Computed values

monoclinic ordered ZrPtTe1.5Se2.5 (No. 6) (+0.8% uniaxial strain along [010]) was studied in r2SCAN+rVV10, where its average volume per atom equals 25.7 A^3/atom.
Within SevenNet-0+D3(BJ) (machine-learned potential), rhombohedral H4GeNCl3 (No. 146) is found to have an average volume per atom of 17.4 A^3/atom.
Within PBEsol, Mg2Cd3AuCu2 (C222) is found to have an average volume per atom of 16.9 A^3/atom.
Within r2SCAN+D3(BJ), rhombohedral Ga4BP5 (No. 160) (at 9 GPa) is found to have an average volume per atom of 16.9 A^3/atom.
Within PBEsol, orthorhombic ScPt2Pb (No. 63) is found to have an average volume per atom of 19.1 A^3/atom.
Within PBEsol, PtI2Br (C2/c) (-2% biaxial strain in the (001) plane) (remark: doubtful: it relaxed to a cell whose proportions differ from the given one's by over 8%) is found to have an average volume per atom of 29.9 A^3/atom.
Within GFN1-xTB (tight binding), trigonal NbPt3S8 (No. 164) (+1.2% biaxial strain in the (0001) plane) (remark: doubtful: it relaxed to a cell whose proportions differ from the given one's by over 8%) is found to have an average volume per atom of 16.5 A^3/atom.
Pb2Cd6Se7S (Cm) was studied in MACE-MPA-0 (machine-learned potential), where its average volume per atom equals 25.3 A^3/atom.